Simulation summary

With DFT (r2SCAN), we obtain for HfTi2N4 (space group C2/m) a crystal density of 7.33 g/cm3, an energy relative to competing phases of 57 meV/atom, an energy of cohesion of 6.69 eV atom⁻¹ and a density of states at the Fermi level of 0.03 per eV per atom.
Calculations on Cr2O3 (space group R32, no. 155) with r²SCAN+U yield a heat of formation of -2.34 eV atom⁻¹. Experimentally, Cr2O3 (R-3c) has a formation enthalpy of -1130 kJ/mol, or -2.34 eV/atom (298 K).
With r²SCAN+rVV10, we obtain for a (114) slab of CdIn2PbAs4 (space group I-42m, no. 121) a surface energy γ of 0.70 J m-2.
With DFT (r2SCAN), we obtain for Cs12C2Te5 (space group P-62m) a computed Eg of 2.14 eV.